PW6B95-D3(BJ)//ωB97X-D3(BJ) predicts that the gas-phase ligand exchange Co(CH2CHCH2)(CO)3 + SiH(CH3)3 → CoH(CO)3 + Si(CH2CHCH2)(CH3)3 (remark: not checked against measurements) has a reaction enthalpy ΔHr (298 K) of 57.1 kJ/mol. HSE06-D3(BJ)//r2SCAN+rVV10 gives the reaction N-Si(SiCl3)Cl2* + N2H4 → N-Si(SiCl3)Cl(NHNH2)* + HCl (co-reactant's ligand exchange; following N-H* + Si2Cl6 → N-Si(SiCl3)Cl2* + HCl; the grafted Si is bonded to one NH of the surface; SiCl3 = trichlorosilyl) on beta-Si3N4 (0001) surface, 6.0 NH2/nm² + 6.0 NH/nm² (surface supercell of 1.50 nm²) (remark: r2SCAN+rVV10 missed its lab check on barriers; a higher saddle may lie on the way) a forward reaction barrier from the adsorbed state of 0.90 eV, a transition-state energy relative to the separated reactants of 0.18 eV, an energy barrier of the reverse surface reaction, from adsorbed products of 0.85 eV and a maximum uphill energy along the full pathway through desorption, from any state to any later one of 1.13 eV. r2SCAN+rVV10 gives polar orthorhombic (Pca21) Hf0.5Zr0.5O2 with La on 6.25% of the cation sites, Ce on 3.12% of the cation sites and compensating vacancies on 1.56% of the O sites (stress-free, one quasi-random Zr15Hf14La2CeO63 cell, uniform polarization reversal with oxygen crossing the cation planes, through Pbcm) (remark: this method missed its lab check; real films switch at far lower fields) an intrinsic coercive field from max. dE/dP along the path, forward switching of 15.4 MV/cm and an Ec (intrinsic, max. path slope, backward) of 15.5 MV/cm. a mean-field microkinetic model on r2SCAN+rVV10//rev-vdW-DF2 (worse than guessing on published processes) predicts that thermal ALD of Cu on Cu(111) from [Cu(iPr-amd)]2, then O3, then H2 (doses: 10 Pa for 2 s then 100 Pa for 10 s then 100 Pa for 10 s, with 5 s purges, iPr-amd: N,N'-diisopropylacetamidinate) (remark: this model missed its lab check; the precursor already loosens a ligand as it lands; the model has no sink for the precursor's carbon, so any that stays limits growth; saturation is unsure, as dense layers rebuild the surface; unlimited, CVD-like growth from an endless supply of gas) has a net growth per cycle (GPC) of Cu at 100 °C of 20 atoms/nm² and a net growth per cycle (GPC) of Cu at 200 °C of 6000 atoms/nm². r2SCAN-D4/SMD//B3LYP-D4 predicts that Si-Cl bond cleavage in Si(SiH3)3-Cl (cluster model of halogen-etched Si) by aqueous HF2⁻ (6 added explicit waters, c(etchant) = 1 mol/L, along the associative path) (remark: this method missed its lab check) has a relative Gibbs energy of the pre-reactive complex (25 °C, separated reactants as zero) of 23.2 kJ/mol, a Gibbs free energy change for forming the intermediate adduct from the separated reactants at 25 °C of 0.9 kJ/mol and a ΔGPC relative to isolated reactants (T = 25 °C) of -16.9 kJ/mol. r2SCAN+rVV10 predicts that the band of the Hf-Cl stretch of Cl bonded to Hf (one mode per cell) at the reacting site after the step O-H* + O-HfCl3* → (O)2HfCl2* + HCl (earlier: HfCl4 binds at O-H and loses Cl as HCl) on amorphous HfO2 with 6.7 OH per nm² (1.2 nm² cell) (remark: one small patch, and a learned potential made the glass; the product may have lower forms; less sure, as it couples to atoms that were held) has a contribution of the assigned motion to the band of 75 %. RPBE//rev-vdW-DF2 gives the reaction Rh(CH2CHCH2)(CO)* → Rh(CH2CHCH2)* + CO* on Rh(100) a forward barrier Ea,fwd, referenced to the adsorbed reactant of 0.26 eV. r2SCAN+rVV10 predicts that Hf0.5Zr0.5O2 in the tetragonal P42/nmc phase with 3.12% magnesium and 6.25% tantalum substitution on the cation sublattice (unstressed, disorder represented by a single Zr15Hf14Ta2MgO64 quasirandom cell) (remark: not checked against measurements; the tetragonal cell is distorted, and is tetragonal only on average; the atoms moved further after the cell was relaxed, which leaves some stress) has a bulk modulus K (VRH) of 172 GPa and a VRH shear modulus of 50 GPa. r2SCAN predicts that cobalt aluminide in Pm-3m (under (123)[-1-11] shear, all other stress components relaxed) has a normal strain εn across the shear plane at γ = 21% of 3.9 %, a normal strain εn across the shear plane at γ = 24.5% of 4.5 %, a normal strain εn across the shear plane at γ = 28% of 5.1 %, a normal strain εn across the shear plane at γ = 31.5% of 5.5 % and a normal strain εn across the shear plane at γ = 35% of 5.6 %. PBEsol predicts that the band of the antisymmetric Ru-O stretch of O bonded to In and three Ru (2 modes per cell) at the reacting site after the step InMe3 → InMe2* + Me* on Ru(0001), with a quarter layer of O in hcp hollows (2×2) (1.0 nm² cell) (remark: another conformer than in r2SCAN+rVV10; the product may have lower forms) has a d_avg of the bonds involved in the stretching mode of 2.068 Å. HSE06 predicts that interstitial Al in orthorhombic Sb2Se3 in Pnma (remark: this charge state isn't settled) has a nearest-neighbour distance dNN of Al (neighbour: Se), charge +3 of 2.36 Å and a nearest-neighbour distance dNN of Al (neighbour: Se), charge +1 of 2.36 Å. r2SCAN gives the Zr(i) defect in baddeleyite (zirconium dioxide) (total spin moment of 1 μB in the +3 charge state and 0 μB in the +2 charge state) (remark: the host also self-traps holes; such energies were too low in their lab check) an Eem^vert (h⁺ capture, initial q = +2) of 2.11 eV and a vertical optical transition energy for hole ionization at q = +3 of 3.50 eV.